Simulation summary

Task: estimate the r2SCAN+rVV10 result for RhSnTe4 (C2/m, #12).
Answer: ε2^inter(3 eV) 17 and ε2^inter(5 eV) 8.2

Task: estimate the HSE06 result for PrTbO2Br2 (P4mm, #99) (remark: 4f levels left out).
Answer: theoretical bandgap energy 5.45 eV